First-principles data

DFT (r2SCAN) run on SnGaO2 (R-3m, rhombohedral), (01-12)-oriented surface finished: surface energy σ = 0.5 J/m2